r²SCAN+rVV10 run on 4-atom Mn cluster on clean Si(100), p(2×2) asymmetric-dimer reconstruction, most stable flat-lying geometry (remark: its magnetic state differs between methods; the flat form isn't level) finished: smallest Mn-Mn separation within the cluster = 2.67 Å, shortest interatomic distance to Si in the surface = 2.41 Å, cluster net charge from Bader analysis = 2.15 e, cluster net spin magnetic moment from Hirshfeld analysis = 0.3 μB, adhesion energy relative to the free cluster frozen in its supported geometry (positive = bound) = 10.16 eV
DFT-r2SCAN run on Ru (P6₃/mmc), interstitial N paired with Cl sitting off-centre in the Ru vacancy, pair at 2.50 Å in a cell of 96 lattice sites, no bridging host atoms, 3 Ru in the first shell of Cl, 5 in that of N finished: change in relaxation volume upon pair formation = -1.2 Å³, largest displacement among the host lattice atoms = 0.17 Å, net Bader charge of chlorine = -0.46 e, nearest Cl–Ru separation = 2.20 Å, displacement of Cl from the ideal lattice site = 0.63 Å, net Bader charge of nitrogen = -1.03 e
ωB97X-D3(BJ) run on gas-phase ligand exchange between WH₃F₃ and BH₃ to form WH₄F₂ and BH₂F finished: reaction entropy change ΔS at 298 K and a pressure of 1 bar = 6.3 J/(mol K), zero-point energy difference (products minus reactants) = 8.5 kJ mol⁻¹
r²SCAN+rVV10//rev-vdW-DF2 run on the reaction RhCp(CO)2(g) + 1/2 CH3OH(g) → Rh(s) + CpH(g) + 1/2 HCHO(g) + 2 CO(g) (remark: this method missed its lab check, putting depositions too far uphill) finished: electronic energy change of the reaction, ΔE = 2.13 eV, reaction free energy ΔG(T = 200 °C, pi = 1 bar for each gas) = 0.60 eV, reaction free energy ΔG(T = 300 °C, pi = 1 bar for each gas) = 0.32 eV, reaction free energy ΔG(T = 400 °C, pi = 1 bar for each gas) = 0.05 eV
DFT-r2SCAN run on polar orthorhombic HfO₂ (Pca2₁), Ta-H pair (Ta_Hf–Hᵢ), charge -2, C1 symmetry, local vibrational mode: the 2nd highest of 3 finished: harmonic frequency = 1333 cm-1, harmonic wavenumber with deuterium substituted for the hydrogen atom of the defect = 968 cm-1
optB88-vdW//rev-vdW-DF2 run on Al(CH3CH(CH2)CH3)Cp adsorbed on Al-terminated D023-ZrAl3(110) (remark: the same calculation in rev-vdW-DF2 missed its lab check; some starts fell apart, so it may be short-lived) finished: formation energy with Al(s), CH₄(g) and H₂(g) as reference states = 6.88 eV
RPBE on rescaled rev-vdW-DF2 geometries run on H out-diffusion at the Si/Ti-terminated TiSi(210) surface, axes b < c < a, 1.0 H atoms/nm², from its most stable site up to 2.15 Å deep to that on the surface (remark: not checked against measurements) finished: overall energy barrier without zero-point correction = 0.38 eV
rev-vdW-DF2 run on SiH3 adsorbed on Si-terminated Mo3Si(110) precovered with 5.9 O per nm², 1.35 nm² cell finished: minimum adsorbate–surface Si–Mo distance = 2.47 Å, shortest Si(adsorbate)–Si(surface) bond length = 2.50 Å, minimum adsorbate–surface H–Mo distance = 1.79 Å, r_max(Si–H), adsorbate-internal bonds = 1.85 Å
optB88-vdW//rev-vdW-DF2 run on the reaction MoCl4* → MoCl3* + Cl* on Mo(321) precovered with 5.4 Si per nm², 1.11 nm² cell (remark: the same calculation in rev-vdW-DF2 missed its lab check on clean surfaces' barriers; it may split as it lands) finished: energy barrier for the surface reaction from the adsorbed initial state = 0.04 eV
DFT-r2SCAN run on amorphous In-Zn oxide (In:Zn = 2:1), O atom (bonded to 1 In and 3 Zn; 2.64 Å from the defect) at two interstitial H from a split H2 (charge 0; as one H on metal and a hydroxyl; the metals nearest to either H are Zn at 1.7 Å, In at 2.1 Å, In at 2.6 Å, In at 2.8 Å and In at 2.9 Å) (remark: not checked against measurements; a learned potential made the glass; with the core hole its sign may differ) finished: initial-state O 1s core-level binding energy shift relative to the O average in the defect-free film = -0.28 eV, initial-state O 1s core-level binding energy shift relative to the same atom in the defect-free structure = -0.31 eV
DFT-r2SCAN run on amorphous oxide with a metal composition of In:Ga:Zn = 2:1:2, In atom (bonded to 4 O and 1 H; to 4 O without the defect; 2.07 Å from the defect) at interstitial H (charge -1; as H on metal; nearest metals Zn at 1.6 Å, In at 2.1 Å, In at 2.6 Å, In at 3.0 Å and In at 3.4 Å) (remark: not checked against measurements; a learned potential made the glass; usually not the lowest form at this charge; without the cell's charged background, about 0.2 eV higher per unit of positive charge; with the core hole its sign may differ) finished: initial-state In 1s core-level binding energy shift relative to the In average in the defect-free film = -0.07 eV, initial-state In 1s core-level binding energy shift relative to the same atom in the defect-free structure = -0.23 eV
TASK on r²SCAN geometries run on cubic BN (F-43m) with a 3.12% Ge fraction on the N sublattice (2.7×10²¹ cm⁻³), periodic impurity array (q = 0), undoped r2SCAN latt. params., site sym. 3m, w/o SOC (remark: not checked against measurements; another form is close in energy, and other methods may prefer it) finished: ΔE_VBM (doped − undoped, lowest sublevel, maj. spin) = -0.440 eV, majority-spin VB edge spectral weight in the lowest split component = 72 %, ΔE on doping, 2nd-lowest split VBM level (majority spin) = 1.790 eV, majority-spin spectral weight carried by the second-lowest level arising from the splitting of the valence band maximum (VBM) = 9 %, doping shift of level 3 (counted upward in energy) of the split VBM, majority spin = 1.877 eV, majority-spin spectral weight of the third-lowest split valence-band-edge level = 15 %
DFT-HSE06 run on zeta-Nb₂O₅, Nb-site Be (Be_Nb) (remark: a charge may not be stable; the host's gap is unsure) finished: E(+3/+2) - E_VBM = 1.11 eV, E_CBM - E(+3/+2) = 2.97 eV, E(+2/+1) - E_VBM = 1.22 eV, E_CBM - E(+2/+1) = 2.86 eV, E(+1/0) - E_VBM = 1.27 eV, E_CBM - E(+1/0) = 2.81 eV
r²SCAN + Landauer transport run on Ni substituting for Al at the (211) twin boundary of θ-CuAl₂, number of solute atoms per unit GB area = 1.36 nm⁻² (remark: this method missed its lab check on pure metals' clean boundaries; may include another fault beside the boundary; may not be converged) finished: solute contribution to the specific grain boundary resistance = 0.044 fΩ m², AR = 0.958 fΩ m², mean electron reflection probability = 47.7 %, Landauer conductance per unit area = 0.4977 ×10¹⁵ S/m²
HSE06 on r²SCAN geometries run on a-InGaO (In:Ga = 1:1), O atom (bonded to 3 In and 1 Ga; 3.97 Å from the defect) at interstitial H (charge +1; as a hydroxyl; nearest metals In at 2.5 Å, Ga at 2.7 Å, In at 2.7 Å, In at 2.8 Å and Ga at 2.9 Å) (remark: such values missed their lab check; a learned potential made the glass) finished: NQCC C_Q for ¹⁷O = -2.68 MHz
DFT-PBEsol run on 2H-WS₂ (P6₃/mmc), N-Ta pair (N_S–Ta_W), 2H polytype, at the measured lattice, charge -1, Cs symmetry, local vibrational mode: the highest of 4 finished: harmonic frequency = 606 cm-1